La2TaNb3Ru4 (C222)
functional: BLYP
electronic DOS in a window of about ±0.2 eV centered on the Fermi energy: 0.819 states/eV per atom

Ga8PAs6Sb (R3m)
functional: DFT (PBEsol)
bulk elastic modulus: 67 GPa

Sr$_{3}$NbSn$_{2}$O$_{9}$ (P-3m1)
functional: DFT (r2SCAN)
formation energy from the elements: -2.60 eV per atom

NiCu$_{2}$ (I4/mmm), under uniaxial strain of -2.4% in the [110] direction
functional: DFT (r2SCAN)
electronic DOS in a window of about ±0.2 eV centered on the Fermi energy: 0.591 states/eV per atom
mean magnitude of the group velocity on the Fermi surface: 5.031 10⁵ m/s
elastic strain energy: 1.691 meV per atom
uniaxial stress (tension positive): -2.056 GPa

Bi2STeF2 (P3m1)
functional: rVV10
minimum optical phonon frequency ω$_{min}$ at the Γ point (imaginary modes negative): 19.06 cm⁻¹

LaAu$_{2}$Cd$_{2}$ (I4/mmm)
functional: PET-OMat-S (machine-learned potential)
remark: without LO-TO splitting
highest-frequency Γ mode without LO–TO splitting: 134 cm⁻¹

CuZn$_{3}$Te$_{4}$ (P-43m), +1% biaxial strain parallel to (110)
functional: DFT (r2SCAN)
ρ: 5.747 g/cm3
average nearest-neighbor distance: 2.596 Å
shortest Te–neighbor distance in the first coordination shell: 2.566 Å
longest Te–neighbour distance in the first coordination sphere: 2.647 Å
lattice strain perpendicular to the (110) planes: -1.004 %

Y$_{2}$H$_{2}$SeS$_{3}$ (Pm)
functional: MACE-MPA-0+D3(BJ) (machine-learned potential)
formation energy from the elements: -1.42 eV per atom